At the HSE06 ΔSCF on r²SCAN geometries level, P on Ge's site next to Si on Ge's site in diamond-cubic Ge (Fd-3m) (at the measured lattice, charge +1, atom: Ge with 1 P at 2.43 Å and 3 Ge at 2.46 to 2.47 Å, 2.4 Å from the defect) (remark: such values missed their lab check; one k-point can split like atoms by about 0.3 eV) shows a Ge 2p binding energy shift with respect to the pristine bulk of 0.63 eV.